{"formula": "ScLaO3", "sg": "C2/c", "xc": "GGA-PBEsol", "average distance from La to its 4 nearest neighbors [angstrom]": 2.433}